{"compound": "a-InGaZnO4", "system": "In atom (bonded to 5 O at 2.06 to 2.22 Å), non-defective cell, melt-quench realization 2", "method": "HSE06 on r2SCAN geometries", "remark": "such values missed their lab check, which had only other elements; a learned potential made the glass", "quadrupole coupling C_Q of ¹¹⁵In [MHz]": -173}